Formula	Symmetry	System	Functional	Remark	Result
ordered MoSSe0.5Te0.5	-	freestanding sheet, biaxially strained in plane by +1.6%	DFT (PBEsol)	doubtful	E_vac − E_VBM 5.71 eV
Mg2MoO5	Cmcm, No. 63	-	GLLB-SC	-	mh* (harmonic average over directions) 2.022 m0
HgPbSe2	I-42d, No. 122	-	DFT-LDA	-	calculated minimum direct energy gap 1.264 eV
ordered Mg0.25Hg0.75S0.5Se0.5	R3m, No. 160	-	r2SCAN meta-GGA	-	E_f -0.53 eV atom⁻¹